Computed values

When CoNb$_{3}$S$_{6}$ (P6$_{3}$22) is calculated with r2SCAN+rVV10, the density of states within about 0.4 eV of the Fermi energy is 0.417 states/eV per atom.
When niobium gallium carbide (Nb$_{2}$GaC) (R-3m) is calculated with DFT (r2SCAN), the density of states within about 0.4 eV of the Fermi energy is 0.455 states/eV per atom.
We ran HSEsol on a lutetium-for-yttrium substitution (LuY) in Y$_{2}$ScGa$_{2}$ (P4/mbm) (1 in 12) and found that its density of states within about 0.4 eV of the Fermi energy is 0.661 states/eV per atom.
We ran optB88-vdW on a neutral vacancy on the iridium sublattice (VIr) in IrPd$_{2}$Zn$_{5}$ (I4/mmm) (32-atom cell) and found that its density of states within about 0.4 eV of the Fermi energy is 0.303 states/eV per atom.